Computed values

Calculations on Rh2Al2Ge [C2/m] with OFR2 yield a calculated band gap of 0.00 eV.